First-principles data

binary-encounter-Bethe (BEB) theory on Hartree-Fock orbitals with an ωB97M-V threshold gives gaseous TiH(vinyl)3 (name: hydridotrivinyltitanium) (remark: not checked against measurements) a maximum total electron-impact ionization cross section of 18.8 Å² and an electron energy at the peak of the ionisation cross section of 72 eV. PBE0-D3(BJ)//ωB97X-D3(BJ) gives the gas-phase dissociative electron attachment e⁻ + Te(NHMe)(NEtMe) → Te(NHMe)⁻ + NEtMe (remark: not checked against measurements) a thermodynamic energy threshold E_thr at 0 K of 0.19 eV. DFT (LDA) predicts that tetragonal (P42/nmc) HfO2 with Ce on 12.5% of the cation sites (clamped to the polar phase's (001) plane at -2% biaxial strain, in its own lowest orientation, one quasi-random Hf28Ce4O64 cell) (remark: not checked against measurements; the tetragonal cell is distorted, and is tetragonal only on average; the cell is held, and may deform if free) has a ⟨ε_∞⟩ of 5.55. HSE06-D3(BJ)//r2SCAN+rVV10 gives the reaction Y-O-H* + SiH3(NiPr2) → Y-O-SiH3* + HNiPr2 (next cycle's ligand exchange; following O-H* + YCp3 → O-Y(C5H5)2* + CpH and then O-Y(C5H5)2* + H2O → O-Y(C5H5)(OH)* + CpH and then O-Y(C5H5)(OH)* + H2O → O-Y(OH)2* + CpH; the grafted Y is bonded to three O and one OH of the surface) on α-cristobalite SiO2(101) with 4.9 single silanols per nm² (1.63 nm² cell) (remark: a surface group had already gained or lost an atom, unlike in the equation; the reference surface relaxed to a lower form; the starting fragment isn't quite the equation's) an energy of the slab's lowest unoccupied state relative to the vacuum level after reaction and removal of any gas-phase product of -1.51 eV. HSE06+D3(BJ)//r2SCAN+rVV10 gives a 6-atom Pt cluster on hydroxylated monoclinic HfO2(-111), with 2.3 terminal OH and 2.3 bridging OH per nm² (lowest form found, unreacted with the surface) (remark: the same calculation in r2SCAN+rVV10 missed its lab check; rests on an intact structure that is metastable against reacting with the surface) an energy gain per atom on clustering of isolated adatoms (positive if clustering is favourable) of 0.40 eV, a per-atom atomisation energy of the adsorbed cluster into gas-phase atoms, leaving the clean slab of 3.92 eV and an E_frag (4 + 2 atoms, fragments adsorbed) of 1.89 eV. r2SCAN molecular dynamics predicts that the recoil ejection of TiH from the surface of TiN (100) (bare starting surface, added hydrogen coverage 11.2 nm⁻²) (8.857 eV kick of the TiH group as a whole away from the surface along its normal, attached through 4 Ti-N and 1 Ti-H bonds, Ti 2.67 Å below the topmost atom, 0.71 nm² cell at 0 K, one trajectory) has an E_k of TiH normal to the surface (t = 107.63 fs) of 0.74 eV, an E_k of TiH normal to the surface (t = 139.13 fs) of 0.52 eV, an E_k of TiH normal to the surface (t = 176.63 fs) of 0.41 eV and an E_k of TiH normal to the surface (t = 218.63 fs) of 0.32 eV. r2SCAN with semicore states predicts that an O atom (bonded to 4 Zn at 1.96 to 2.09 Å) in amorphous InZnO_x (In/Zn = 1/5) (defect-free, melt-quenched sample 6) (remark: such values missed their lab check; a learned potential made the glass) has a ¹⁷O quadrupolar coupling constant C_Q of 2.32 MHz. RPBE ΔSCF on r2SCAN+rVV10 geometries predicts that an N atom (bonded to 2 C and Ta; one of 2 alike) of intact adsorbed Ta(NMe2)5 on bare Mo(110) surface (at a coverage of 0.89/nm²) (remark: not checked against measurements; partly dissociated, with a bond stretched by over 18%; at best metastable, as a reacted form is lower; the hole is probably overscreened in this small cell; a charge-transfer final state, so the main line may lie higher) has a core-level N 1s binding-energy shift (relative to N bonded to 2 C and Ta in gaseous Ta(NMe2)5, a mean over 5 such atoms, after adding the adsorbate-free surface's work function) of -0.40 eV.